crystal; case; method; remark; C_Q (e²qQ/h) of ²H [MHz]; quadrupole asymmetry parameter η
low-density amorphous InGaZnO₄ (5.24 g/cm³); "H atom (neighbours Ga at 1.64 Å (which has 3 O), Ga at 1.90 Å (3 O); nearest O at 2.71 and 2.73 Å) at an O vacancy holding two H (charge +2; as one H on metal and a hydroxyl; the missing O was bonded to 2 Ga and 1 Zn; nearest metals Ga at 1.7 Å, Ga at 1.9 Å, In at 4.0 Å, Ga at 4.0 Å and Zn at 4.2 Å)"; r2SCAN; "such values missed their lab check, which had only other elements; a learned potential made the glass"; 0.078; 0.15
a-InGaZnO (In:Ga:Zn = 1:3:6); "H atom (of a hydroxyl; nearest O at 0.975 and 2.09 Å; its O has Ga at 1.98 Å (which has 4 O), Zn at 2.07 Å (5 O), Zn at 2.10 Å (4 O)) at interstitial H (charge -1; as a hydroxyl; nearest metals Ga at 2.4 Å, Zn at 2.5 Å, Zn at 2.6 Å, Zn at 2.7 Å and Ga at 2.9 Å)"; r2SCAN; "such values missed their lab check, which had only other elements; a learned potential made the glass; metals trap two of the electrons, and in HSE06 such forms are almost never as stable as charge +1; includes a lasting rearrangement of the glass"; 0.270; 0.04
a-InGaZnO (In:Ga:Zn = 1:1:2); "H atom (of a hydroxyl; nearest O at 0.990 and 1.81 Å; its O has Ga at 1.85 Å (which has 4 O), In at 2.16 Å (5 O)) at interstitial H (charge +1; as a hydroxyl; nearest metals Ga at 2.4 Å, Ga at 2.6 Å, In at 2.8 Å, Zn at 3.1 Å and In at 3.3 Å)"; HSE06 on r2SCAN geometries; "such values missed their lab check, which had only other elements; a learned potential made the glass"; 0.219; 0.09
amorphous In-Ga-Zn oxide (In:Ga:Zn = 4:2:3); "H atom (neighbours In at 1.89 Å (which has 5 O), In at 1.93 Å (4 O); nearest O at 2.46 and 2.58 Å) at an O vacancy holding two H (charge 0; as two H on metals; the missing O was bonded to 3 In; nearest metals In at 1.9 Å, In at 2.2 Å, In at 2.3 Å, Zn at 2.9 Å and Zn at 3.2 Å)"; r2SCAN; "such values missed their lab check, which had only other elements; a learned potential made the glass"; 0.068; 0.04
a-GaZnO (Ga:Zn = 1:5); "H atom (neighbours Ga at 1.62 Å (which has 3 O), Zn at 1.79 Å (3 O); nearest O at 2.75 and 2.77 Å; H at 1.86 Å) at an O vacancy holding two H (charge +2; as one H on metal and a hydroxyl; the missing O was bonded to 2 Ga and 1 Zn; nearest metals Ga at 1.4 Å, Zn at 1.9 Å, Ga at 2.3 Å, Zn at 3.6 Å and Zn at 3.6 Å)"; HSE06 on r2SCAN geometries; "such values missed their lab check, which had only other elements; a learned potential made the glass; includes a lasting rearrangement of the glass"; 0.074; 0.35